Computed values

According to TPSS, the (11$\bar{2}$0) facet of BiSb (R3m) (film 11.0 angstroms in thickness) (remark: doubtful: it includes the strain energy of another functional's geometry) has a specific surface energy of 0.4 J/m^2.
According to revPBE, the (11$\bar{2}$0) facet of ZrSiC$_2$ (P6$_3$mc) (film 4.9 angstroms in thickness) has a calculated VBM–CBM gap of 0.0 eV.
According to PBE, W$_2$ReO$_9$ (Cmmm) has a DOS near E$_F$ (about ±0.4 eV) of 0.138 states/eV per atom.
According to HSE06@PBE, the (11-20) surface of Na2Li2TeSe (R3m) (11.8 Å film) has an ionization potential (IP) of 5.1 eV.
According to PET-OMAD-S (machine-learned potential), ScNb$_3$Re$_2$ (Imm2) has a cell volume per atom of 18 Å³/atom.
According to PBEsol, the (010) facet of Sc$_2$TaNbO$_8$ (Cmmm) (film 10.4 angstroms in thickness) has an ionization potential (IP) of 7.0 eV.
According to LDA, the (11$\bar{2}$0) facet of alpha-MnTe (film 6.3 angstroms in thickness) (remark: not the ground state) has a DOS near E$_F$ (about ±0.4 eV) of 0.830 states/eV per atom, a spin polarization near E$_F$ of -18.50 % and a largest single-site spin moment (m$_{max}$) of 3.792 μ_B.
At the LDA level, Sn$_3$S$_5$Se (Cm) (remark: doubtful) shows a CBM effective mass of 0.35 m_e.
At the PBE level, Hf substituting for Zr in ZrTiSi4 (F222) (25% Hf) shows a unit-cell edge length a of 4.958 Å, a b-axis lattice constant of 8.496 Å, a length of lattice vector c of 8.795 Å, an average distance from the dopant site to its 10 nearest neighbors of 2.761 Å and a relative change in volume per atom of -0.422 %.
At the PBE level, the (10$\bar{1}$0) facet of NiAu (R$\bar{3}$m) (film 4.9 angstroms in thickness) shows a specific surface energy of 1.0 J/m^2.
At the PBE0@PBE level, the (001) facet of SnF$_2$ (P4$_1$2$_1$2) (film 15.0 angstroms in thickness) shows a calculated minimum direct energy gap of 5.192 eV.
At the PET-MAD-S 1.6 (machine-learned potential) level, SrCaCu$_2$Sb$_2$ (P$\bar{3}$m1) shows a cell volume per atom of 25 Å³/atom.
At the PBEsol level, Zn substituting for Cu (6-fold site) in Ti4Cu2O (F-43m) (1 in 8) shows a unit-cell edge length a of 11.34 Å, an average distance from the dopant site to its 6 nearest neighbors of 2.487 Å and a relative change in volume per atom of 0.447 %.
According to PBEsol, the (100) facet of NiCo$_2$Si$_6$ (Immm) (film 7.5 angstroms in thickness) has a work function φ of 5.1 eV.
According to SevenNet-0+D3(BJ) (machine-learned potential), ordered Ta$_{0.5}$Nb$_{1.5}$O$_5$ (Pm) (remark: doubtful: it relaxed to a cell whose proportions differ from the given one's by over 8%) has a cell volume per atom of 17 Å³/atom.
According to PBEsol, the (001) surface of pyrite-type NiS2 (Pa-3) (5.5 Å film) has a ⟨d$_{NN}$⟩ of 2.161 Å, a vertical distance between the film's topmost and bottommost nuclei of 4.052 Å and a shortest interatomic contact of 2.116 Å.